Cleavage through a sheet of interstitial H in the (110) plane of GaAs (space group F-43m) (4.4 H per nm² or 1 per primitive cell of the plane, neutral cell, cut between atomic planes 2.00 Å apart, with Ga and As outermost on both sides) was studied in PBEsol on rescaled r²SCAN geometries (remark: not checked against measurements; may be of another magnetic state; the guests' form in the crystal is probably only metastable), where its change in rigid work of separation per H atom relative to the pure crystal equals -1.76 eV, its maximum traction under rigid separation (estimated at the r2SCAN peak-traction opening) equals 10.4 GPa and its relative change in cohesive strength vs. the pure crystal (estimated at the r2SCAN peak-stress separation) equals -34.9 %.
Within r²SCAN+rVV10 on r²SCAN geometries, decohesion at a (111) layer of interstitial hydrogen atoms in Rh (elemental rhodium) (space group Fm-3m) (31.98 H atoms/nm² (2 per primitive in-plane cell), charge-neutral supercell, cleaved between atomic layers 2.19 Å apart) (remark: not checked against measurements; the guests' form in the crystal is probably only metastable) is found to have a change in rigid work of separation per H atom relative to the pure crystal of -0.37 eV, a maximum traction under rigid separation (estimated at the r2SCAN peak-traction opening) of 24.0 GPa and a relative change in cohesive strength vs. the pure crystal (estimated at the r2SCAN peak-stress separation) of -34.9 %.